Computed values

| crystal | symmetry | system | functional | remark | result |
|---|---|---|---|---|---|
| HfSiC2 | R3m, No. 160 | +0.75% uniaxial strain along [0001] | PET-OMAD-S (machine-learned potential) | - | cell volume per atom 13 Å³ per atom |
| SnHg3Se4 | I4/mmm, No. 139 | - | r2SCAN | - | calculated band gap 0.0 eV |
| Ti5Ga | Cmmm | - | MACE-MPA-0 (machine-learned potential) | without LO-TO splitting | maximum zone-center phonon frequency (no LO-TO splitting) 198 1/cm |
| ErRhIn5 | P4/mmm | - | r2SCAN | - | reflectivity R(λ = 589 nm) 61.99 %; n(589 nm) 2.978; extinction coefficient k at 589 nm 3.939; n(193 nm) 1.143; extinction coefficient k at 193 nm 2.073 |
| FeCoSn4 | I422, No. 97 | - | r2SCAN | - | net magnetic moment μ 0.5 μB per atom |
| CuNi3S4 | P-43m | - | PBEsol | - | cell volume per atom 16 Å³ per atom |
| TiSn3Se8 | - | ultrathin sheet, -0.75% uniaxial strain in its plane, at right angles to a shortest lattice vector | MS0 | - | ionization energy 6.0 eV |
| YInPb2O7 | Imma, No. 74 | - | optB88-vdW | - | directionally averaged hole effective mass (harmonic mean) 0.992 m_0 |
| Cl | C2/m, No. 12 | - | HSE06+D3 | - | calculated smallest direct gap 4.024 eV; ΔE relative to I-43m -58.22 meV per atom |
| HfTiNbSn | P4mm | - | N12 | - | calculated band gap 0.0 eV |
| UPd2Al3 | P6/mmm, No. 191 | - | PBEsol | not the ground state | transverse elastic wave velocity in the polycrystal 2.865 km/s; Debye temperature (elastic) 368.9 K |
| Fe2InS2 | I4/mmm, No. 139 | - | PBEsol | - | density of states N(E) averaged over approximately EF ± 0.2 eV 0.295 states/eV per atom |
| C4H6N2S3 | P21/c | - | LDA | - | electron effective mass 2.46 m_0 |
| Pb2SO | Pmma | on the lattice of Ba2SO | HSE06 | doubtful: so small a gap may close between the k-points | calculated band gap 0.0 eV |
| Sb4TeSe3Cl4 | P3m1, No. 156 | - | TM | - | electron effective mass 0.28 m_0 |
| B3 BeTe | - | +2.4% uniaxial strain along [110], other dimensions held | LDA | - | electron effective mass 0.35 m_0 |
| ScIr2Co | P4/mmm | - | r2SCAN | - | density of states N(E) averaged over approximately EF ± 0.2 eV 0.915 states/eV per atom; average Fermi velocity 4.034 10⁵ m/s; spin polarisation near the Fermi level -12.28 %; maximum atom-resolved spin moment 2.018 μB |
| CuFe2Se4 | C2/m | - | HSE06 | doubtful: the cell isn't fully relaxed | density of states N(E) averaged over approximately EF ± 0.2 eV 0.267 states/eV per atom; spin polarisation near the Fermi level 92.19 %; maximum atom-resolved spin moment 3.015 μB |
| Ge2SeTe | P2_1/m, No. 11 | +1.12% shear strain between [100] and [010] | rev-vdW-DF2 | - | strain-induced change in total energy 0.534 meV per atom; shear stress σs 0.595 GPa |
| HoSCl | Pmmn, No. 59 | - | LDA | - | maximum atom-resolved spin moment 3.967 μB |
| K2InGaTe4 | C2, No. 5 | - | r2SCAN | - | directionally averaged hole effective mass (harmonic mean) 0.587 m_0 |
| BeAg2PbSe4 | I-4, No. 82 | - | r2SCAN-L | doubtful: it includes the strain energy of another functional's geometry | E_form -0.3 eV per atom |
| Nb3Co3Ge2Si | P-62m | - | PET-OMat-S (machine-learned potential) | - | bulk modulus K 188 GPa |
| MnPt3Pd | Imm2, No. 44 | - | HSE06 | not the ground state | net magnetic moment μ 1.2 μB per atom |
| Mg2Al3GaTe8 | C2, No. 5 | - | LDA | - | calculated smallest direct gap 1.740 eV |
| AlAsSSe3 | P1, No. 1 | +0.8% uniaxial strain along [010] | HSE06 | - | calculated band gap 2.0 eV |
| NaBe4Bi3 | R-3m, No. 166 | - | SevenNet-l3i5 (machine-learned potential) | doubtful: it relaxed to a cell whose proportions differ from the given one's by over 8% | Hill shear modulus 10.85 GPa; Young's modulus (Voigt–Reuss–Hill average) 29.92 GPa; single-crystal elastic constant C11 61.24 GPa; single-crystal elastic constant C12 28.45 GPa; single-crystal elastic constant C13 31.69 GPa; single-crystal elastic constant C33 67.39 GPa |
| Na2MgSnSSe3 | Cm | - | PET-OMAD-S (machine-learned potential) | - | Hill shear modulus 5.74 GPa; Young's modulus (Voigt–Reuss–Hill average) 16.18 GPa; VRH Poisson's ratio 0.408; longitudinal acoustic velocity (polycrystalline average) 3.343 km/s; transverse elastic wave velocity in the polycrystal 1.315 km/s; Debye temperature (elastic) 145.1 K |
| Pb2CdSn2S5 | R-3m, No. 166 | - | mBEEF | doubtful: it includes the strain energy of another functional's geometry | E_form -0.5 eV per atom |
| BaMgAsO4F | C2/c | - | SevenNet-0 (machine-learned potential) | - | Hill shear modulus 27.54 GPa; Young's modulus (Voigt–Reuss–Hill average) 73.58 GPa; VRH Poisson's ratio 0.336; longitudinal acoustic velocity (polycrystalline average) 4.982 km/s; transverse elastic wave velocity in the polycrystal 2.478 km/s; Debye temperature (elastic) 337.3 K |
| InGa3Al4N8 | P3m1, No. 156 | at 3 GPa | HSE06 | - | calculated smallest direct gap 2.660 eV; directionally averaged hole effective mass (harmonic mean) 0.820 m_0 |
| Y2CoPdC | P4/mmm, No. 123 | +1% biaxial strain in the (001) plane | PBEsol | - | cell volume per atom 17 Å³ per atom |